1. interstitial H near the interface of pseudomorphic Si on Si0.75Ge0.25(001), 8.2 Å into the Si0.75Ge0.25 from interface 1, bonded to 2 Si at charge +1, bonded to 1 Si at charge -1: r²SCAN (remark: one site in one model; shallow levels aren't counted) stable charge with the Fermi level at the VBM of Si0.75Ge0.25 1 e, stable charge with the Fermi level at the CBM of Si0.75Ge0.25 -1 e
2. interstitially incorporated H close to where the HfO2/SiO2 stack meets a strained Si0.75Ge0.25(001) layer pseudomorphic to Si, depth 0.5 Å in Si0.75Ge0.25 from interface 4 between its lower (001) face and SiO2, coordinated by 1 Si at q = +1, by 1 Si at q = -1: HISS (remark: one site in one model; shallow levels aren't counted) stable charge with the Fermi level at the VBM of Si0.75Ge0.25 1 e, stable charge with the Fermi level at the CBM of Si0.75Ge0.25 -1 e
3. interstitial H near the interface of SiO2 on Si0.75Ge0.25(001) strained to Si, 1.9 Å into the amorphous SiO2 from interface 2, bonded to 1 O at charge +1, bonded to 1 Si at charge -1: HSE (remark: one site in one model; shallow levels aren't counted; a lower state of another sort isn't counted; its depth differs with its charge) stable charge with the Fermi level at the VBM of Si0.75Ge0.25 1 e, stable charge with the Fermi level at the CBM of Si0.75Ge0.25 -1 e